Calculated properties

NaTc3Sb2 (C2/m)
functional: DFT-r2SCAN
formation energy: -0.19 eV per atom

Na15Ba12RhAs16 (Cm)
functional: r²SCANh
formation energy: -0.97 eV per atom

Nb3MoRu (Cmcm)
functional: DFT-r2SCAN
formation energy: -0.25 eV per atom

CaY3Ag4 (P4/mmm)
functional: DFT-r2SCAN
formation energy: -0.31 eV per atom